Calculated properties

When interstitial Ru in monoclinic HfO2 (P21/c) (net spin 1 μB at charge +1 and 0 μB at charge 0) is calculated with HISS (remark: such values missed their lab check), the vertical emission energy if radiative (electron capture at charge +1) is 0.89 eV and the vertical photoionization energy (electron release from charge 0) is 2.81 eV.